{"formula": "BaCuCoAs₂", "sg": "I4̄m2", "case": "-2% biaxial strain parallel to (001)", "xc": "MACE-MPA-0 (machine-learned potential)", "strain energy per atom [meV per atom]": 3.273, "mean biaxial stress (tension positive) [GPa]": -1.263}
{"formula": "Sr₃Au₂", "sg": "R3̄", "case": "+3.38% shear, axes [0001] and [112̄0]", "xc": "PET-OMat-S (machine-learned potential)", "strain energy per atom [meV per atom]": 1.290, "shearing stress [GPa]": 0.365}